## Si(111):Cl with a single Cl on every topmost Si atom
r²SCAN ΔSCF on r²SCAN+rVV10 geometries results
Si 2p3/2 binding energy (interior line, about 6 Å deep, referenced to the vacuum level, calibrated to one measured line): 105.07 eV

## amorphous SiO2 with 4.1 Si-CH3 per nm², surface Si atom (bonded to 3 O, and to F of the adsorbate; 1.2 Å below the adsorbate-free surface's top heavy atom) beside reacted hexafluorobutadiene (split into C5H3F5 (with CH3 from the slab, with no bond to the surface) and F (on Si)), coverage 0.69 per nm²
HSE06 ΔSCF on r²SCAN+rVV10 geometries results
remark: its lab check passed, but had no case like this; one small patch, and a learned potential made the glass; other products may be lower
Si 2p3/2 binding energy (referenced to the vacuum level of the adsorbate-free surface, calibrated to one measured line): 108.76 eV
Si 2p3/2 core-level shift with respect to the substrate line: 0.65 eV